First-principles data

N diffusion along the coincidence interface of Ru(0001) with O-terminated α-quartz SiO2(0001), 13:4 lattice match, 13.9° rotation, strains of -0.9% and -0.9% in SiO2 by DFT-PBEsol (remark: the same calculation in r2SCAN missed its lab check; an idealized interface; some host atoms leave their sites in the lowest form) => nitrogen interstitial migration energy in the [2-1-10] direction 2.20 eV, nitrogen interstitial migration energy in the [01-10] direction 2.20 eV
intergranular diffusion of N along the Σ5 (210)[001] symmetrical tilt boundary in fcc Ag by DFT (r2SCAN) (remark: this method missed its lab check) => nitrogen interstitial migration energy in the [001] direction 0.29 eV, nitrogen interstitial migration energy in the [1-20] direction 0.38 eV